r2SCAN-D4/SMD//B3LYP-D4 predicts that the splitting of the Hf–N bond of Hf(OH)<sub>3</sub>-NH<sub>2</sub> (a molecular model of the oxidised surface of hafnium nitride) on reaction with HF in water (3 additional explicit waters, etchant concentration 1 mol/L, via initial coordination of the entering group to the metal) (remark: this method missed its lab check; the metal has fewer neighbors than in many solids, so may react far more easily than its film; the metal may hold too few waters; ωB97M-V's barriers on metals are below measured ones) has a Gibbs free energy barrier at 25 °C (largest rise from the reactants or any preceding minimum) of 50.8 kJ mol⁻¹ and a log10 k (Eyring, per bond, k in s⁻¹, 25 °C, 1 M etchant) of 3.9.
r2SCAN meta-GGA predicts that interstitial Mg in wurtzite ZnO in P63mc (charge +2) (remark: rough, as an atom is too loosely held to be harmonic) has a Mg self-force constant along the softest principal axis of 10.3 eV/Å², an intermediate principal on-site spring constant k<sub>mid</sub> of magnesium of 11.3 eV/Å² and a maximum principal value of the onsite force-constant tensor Φ<sub>ii</sub> of the magnesium atom of 14.0 eV/Å².
HSE06 hybrid DFT predicts that a Fe<sub>i</sub> center in monoclinic hafnium oxide (most favourable atomic arrangement for each defect charge) (remark: the supercell may bias an open shell's anisotropy; not checked against measurements) has a ΔE<sub>f</sub> (q = +2, E<sub>F</sub> = E<sub>VBM</sub>) at a hydrostatic volume change ΔV/V<sub>0</sub> = -1.5% of 122 meV, a ΔE<sub>f</sub> (q = +2, E<sub>F</sub> = E<sub>VBM</sub>) at a hydrostatic volume change ΔV/V<sub>0</sub> = +1.5% of -154 meV, a change in defect formation energy at -2% biaxial strain in the (001) plane for charge state +2, with the Fermi level at the VBM of 186 meV, a change in defect formation energy at +2% biaxial strain in the (001) plane for charge state +2, with the Fermi level at the VBM of -266 meV, a change in defect formation energy at -1% strain under uniaxial stress along [100], charge state +2, Fermi level at the VBM of -15 meV and a change in defect formation energy at +1% strain under uniaxial stress along [100], charge state +2, Fermi level at the VBM of 5 meV.
r2SCAN+rVV10 gives the band of the Si-N stretch of NH bonded to Mo and Si (mixed with the Si-N stretch of NH2 bonded to Si; Mo-N stretch of NH bonded to Mo and Si; one mode per cell) at the reacting site after the step N-H* + Mo(NtBu)2(NMe2)2 → N-Mo(NtBu)2(NMe2)* + HNMe2 on β-Si<sub>3</sub>N<sub>4</sub>(0001) (NH<sub>2</sub>: 6.0 nm⁻², NH: 6.0 nm⁻²) (cell area 1.5 nm²) (remark: such values missed their lab check in r2SCAN+rVV10; the product may have lower forms) a harmonic vibrational wavenumber ν̃ of 883 cm^-1.